Simulation summary

TiWNi2Si4 (P2/m), at 8 GPa
functional: DFT (PBE)
maximum first-shell bond length around nickel: 2.444 Å
(V − V0)/V0: -4.707 %

intermetallic RuNiAl₂ (Cmmm), +3% [100] uniaxial strain
functional: DFT (PBEsol)
maximum first-shell bond length around nickel: 2.995 Å
mean lateral strain ε_lat: -0.807 %

Ni₅Ge₃ (nickel germanide) (C2/c), -1% [001] uniaxial strain
functional: DFT (PBEsol)
maximum first-shell bond length around nickel: 2.871 Å
mean lateral strain ε_lat: 0.332 %

intermetallic Fe₃Ni₅ (Pmm2), (001) biaxial strain, ε = -1%
functional: DFT (PBE)
maximum first-shell bond length around nickel: 2.610 Å
lattice strain Δd/d0 of the (001) planes: 0.832 %

IrPdNi₂Si₄ (iridium palladium nickel silicide) (Pm), (010) biaxial strain, ε = -1%
functional: DFT (PBEsol)
maximum first-shell bond length around nickel: 2.830 Å
lattice strain Δd/d0 of the (010) planes: 1.374 %

MnP-type nickel monosilicide, at 2 GPa
functional: DFT (PBEsol)
maximum first-shell bond length around nickel: 2.651 Å
(V − V0)/V0: -1.049 %

intermetallic Ni₃In₂Bi₂ (C2/m), (010) biaxial strain, ε = -1.2%
functional: DFT (PBEsol)
maximum first-shell bond length around nickel: 2.772 Å
lattice strain Δd/d0 of the (010) planes: 1.154 %

Ni8GeSi3 (Pm), -3.6% uniaxial strain along [001]
functional: DFT (PBE)
maximum first-shell bond length around nickel: 2.967 Å
mean lateral strain ε_lat: 1.614 %

NbNi3 (Pmmn)
functional: DFT (PBEsol)
maximum first-shell bond length around nickel: 2.671 Å

NiCoGeSi (Pmc2₁), +0.75% [010] uniaxial strain
functional: DFT (PBEsol)
maximum first-shell bond length around nickel: 2.762 Å
mean lateral strain ε_lat: -0.277 %

ZrNiSi₂ (zirconium nickel silicide) (Pmn2₁), (010) biaxial strain, ε = -0.5%
functional: DFT (PBEsol)
maximum first-shell bond length around nickel: 2.590 Å
lattice strain Δd/d0 of the (010) planes: 0.517 %

PtNiCu2 (C2/m), +1.5% biaxial strain in the (010) plane
functional: DFT (PBE)
maximum first-shell bond length around nickel: 2.671 Å
lattice strain Δd/d0 of the (010) planes: -1.111 %

W4FeNiB4 (C2/m), -3% biaxial strain in the (100) plane
functional: DFT (PBEsol)
maximum first-shell bond length around nickel: 2.061 Å
lattice strain Δd/d0 of the (100) planes: 2.475 %

Pt2Mo-type Ni₂V, at 4.5 GPa
functional: DFT (PBE)
maximum first-shell bond length around nickel: 2.537 Å
(V − V0)/V0: -2.039 %

Ni3Ag3Sn2 (Pm), +3.6% biaxial strain in the (001) plane
functional: DFT (PBE)
remark: doubtful
maximum first-shell bond length around nickel: 3.139 Å

Hf₂Ni₃Si₄ (hafnium nickel silicide) (Cmce), (001) biaxial strain, ε = +2%
functional: r2SCAN meta-GGA
maximum first-shell bond length around nickel: 2.846 Å
lattice strain Δd/d0 of the (001) planes: -1.315 %